We ran transition-state theory on optB88-vdW//r2SCAN+rVV10 on the reaction [C3H2N2]H* + HfCl4 → [C3H2N2]HfCl3* + HCl at a full inhibitor layer of imidazole (bound by imidazole → C3H3N2* + ½ H2; 6.1 per nm²), less one molecule per cell, on Cu (111), bare (at a gas pressure of 10 Pa, in a 1.48 nm² simulation cell) (remark: not checked against measurements; with estimated vibrations) and found that its Arrhenius parameter Ea for the rate constant from the adsorbed state at 250 °C is 1.80 eV, its log k (base 10, k in s⁻¹) for the surface reaction from the adsorbed state at 250 °C is -4.2 and its log10 of the reaction probability at 250 °C is -12.7. We ran transition-state theory on r2SCAN+rVV10 on the reaction O-[C3H9Si]* + MoCl5 → O-MoCl4* + [C3H9Si]Cl at a full inhibitor layer of (dimethylamino)trimethylsilane (bound by SiMe3(NMe2) + H* → SiC3H9* + C2H7N; 2.5 per nm²) on alpha-cristobalite SiO₂(101) with 4.9 surface hydroxyls per nm² present as single silanols (at a gas pressure of 10 Pa, in a 1.63 nm² simulation cell) (remark: not checked against measurements; a higher saddle may lie on the way; with estimated vibrations) and found that its log10 of the attempt frequency for reaction from the adsorbed state in s⁻¹ at 400 °C is 10.7 and its log k (base 10, k in s⁻¹) for the surface reaction from the adsorbed state at 400 °C is -11.7. We ran rev-vdW-DF2//r2SCAN+rVV10 on the reaction [C3H3N2]* + Ru(tmm)(CO)3 → [C3H3N2]Ru(tmm)(CO)2* + CO (Ru(tmm)(CO)3 = tricarbonyl(trimethylenemethane)ruthenium) at a full inhibitor layer of imidazole (bound by imidazole → C3H3N2* + ½ H2; 3.9 per nm²) on bare TiN(100) (1.78 nm² cell) (remark: not checked against measurements; other bonds change too) and found that its reaction energy before product desorption, relative to the separated reactants is 0.21 eV and its reaction energy to the fully separated products, referenced to the separated reactants is 0.25 eV. We ran r2SCAN+rVV10 on an inhibitor layer of (dimethylamino)dimethyl(3,3,3-trifluoropropyl)silane (bound by SiMe2(C2H4CF3)(NMe2) + H* → SiC5H10F3* + C2H7N) on non-crystalline HfO₂ with 6.7 surface OH groups per square nanometer (supercell area of 1.19 nm²) (remark: this method missed its lab check on layers' densities and losses; one patch of a glass that a learned potential made) and found that its differential adsorption reaction energy per molecule, 0 → 0.8 molecules/nm² (negative = exothermic) is -1.41 eV. When the reaction C3H9OSi* + H2O → C3H10OSi + OH* at a full inhibitor layer of (dimethylamino)trimethylsilane (bound by SiMe3(NMe2) + H* → SiC3H9* + C2H7N; 2.5 per nm²) on disordered RuO₂ on Ru(0001) with an OH density of 3.8 nm⁻² (ruthenium native-oxide model) (supercell area of 1.57 nm²) is calculated with rev-vdW-DF2//r2SCAN+rVV10 (remark: r2SCAN+rVV10 missed its lab check on layers' densities and losses; its electronic state is in doubt; one patch of a glass that a learned potential made), the reaction energy to the fully separated products, referenced to the separated reactants is 0.57 eV. When tetrakis(tert-butoxo)hafnium adsorbed on a full inhibitor layer of (dimethylamino)trimethylsilane (bound by SiMe3(NMe2) → SiC5H14N* + ½ H2; 1.9 per nm²) on bare Ru(0001) (1.57 nm² cell) is calculated with optB88-vdW//r2SCAN+rVV10 (remark: not checked against measurements), the adsorption energy for molecular (undissociated) adsorption, negative if favorable is -1.03 eV. We ran transition-state theory on r2SCAN+rVV10 on the reaction MoF6 → MoF4* + F* + F* at a full inhibitor layer of butanal (bound by butanal → C4H7O* + ½ H2; 5.9 per nm²) on Mo (110), bare (at a gas pressure of 10 Pa, in a 1.54 nm² simulation cell) (remark: not checked against measurements; each molecule is taken to wait as the bound ion; from a constrained structure, not a true saddle; the inhibitors move aside, over an unknown barrier; the top may be a constrained point on the way into the layer; with estimated vibrations) and found that its log kb (base 10, backward reaction, s⁻¹) at 400 °C is -9.5 and its log10 of the reaction probability at 400 °C is -4.3. When the reaction Ru(acac)3 → C15H20O6Ru* + H* (by C-H scission; Ru(acac)3 = tris(acetylacetonato)ruthenium) on bare W(110) (1.48 nm² cell) is calculated with rev-vdW-DF2//r2SCAN+rVV10 (remark: not checked against measurements), the energy change from isolated reactants to adsorbed products, surface annealed is -6.12 eV.